Calculated properties

r2SCAN+rVV10 gives La$_8$As$_3$Te$_4$S (R$\bar{3}$m) a DOS at E$_F$ with SOC of 0.40 per eV per atom.
r²SCAN predicts that SnIr$_2$LaSb (P4/nmm) has a DOS at E$_F$ with SOC of 0.51 per eV per atom.
r²SCAN predicts that Zr2TaPt (P4/mmm) has a DOS at E$_F$ with SOC of 0.80 per eV per atom and a cohesive energy E$_c$ including the spin-orbit interaction of 6.47 eV/atom.
r²SCAN predicts that Hf3Ni2Si3 (Cmcm) has a DOS at E$_F$ with SOC of 0.41 per eV per atom and a cohesive energy E$_c$ including the spin-orbit interaction of 6.05 eV/atom.
r²SCAN gives Rh5SnB2 (Immm) a DOS at E$_F$ with SOC of 0.53 per eV per atom.
r²SCAN gives Co$_9$MnWV (R3m) a DOS at E$_F$ with SOC of 0.76 per eV per atom and a cohesive energy E$_c$ including the spin-orbit interaction of 4.68 eV/atom.
r²SCAN predicts that Rh$_2$SrSb$_2$ (I4/mmm) has a DOS at E$_F$ with SOC of 0.65 per eV per atom.
r²SCAN gives Al$_6$AuEu (P4/mmm) a DOS at E$_F$ with SOC of 0.27 per eV per atom.